Q: What does hybrid DFT (HSE06) give for V3MoO8 [C2/m] (+1.5% biaxial (001) strain at constant perpendicular cell length)?
A: The largest on-site spin moment is 1.426 Bohr magnetons.

Q: What does DFT-PBEsol give for FeCaSi2O6 [C2/c] (uniaxial [001] strain of -0.75%)?
A: The largest on-site spin moment is 3.587 Bohr magnetons, the energy difference ΔE with respect to the unstrained lattice is 0.382 meV atom⁻¹ and the tension-positive uniaxial stress is -1.233 GPa.

Task: estimate the DFT (r2SCAN) result for CaCuNiF6 [P-31c].
Answer: largest on-site spin moment 1.780 Bohr magnetons

Task: estimate the PBE+U result for MoV6Ba4O16 [Fmm2].
Answer: largest on-site spin moment 1.830 Bohr magnetons

Task: estimate the mBJ result for cubic perovskite potassium nickel trifluoride (uniaxial [110] strain of -2.4%).
Answer: largest on-site spin moment 1.849 Bohr magnetons
As measured, unstrained KNiF3 (perovskite, Pm-3m) has an ordered moment of 2.2 μB (for Ni).

Q: What does DFT (r2SCAN) give for Mn2Te3O9 [P63/m]?
A: The largest on-site spin moment is 3.850 Bohr magnetons.

Task: estimate the PBE+U result for SrNi3VO8 [R-3m].
Answer: largest on-site spin moment 1.340 Bohr magnetons

Task: estimate the rSCAN result for Ni2ReSi [Fm-3m] (with the lattice vectors of MnNi2Si) (remark: doubtful).
Answer: largest on-site spin moment 0.710 Bohr magnetons

Task: estimate the DFT (r2SCAN) result for Zn3NiRbF9 [P-6c2].
Answer: largest on-site spin moment 1.770 Bohr magnetons

Q: What does DFT (r2SCAN) give for TiKH3 [Pm-3m] (remark: not the ground state)?
A: The largest on-site spin moment is 1.466 Bohr magnetons.

Task: estimate the DFT-PBE result for SrCr2P2 [Cccm].
Answer: largest on-site spin moment 2.690 Bohr magnetons

Q: What does PBE+U give for MoFe6Sr4O16 [Fmm2]?
A: The largest on-site spin moment is 4.200 Bohr magnetons.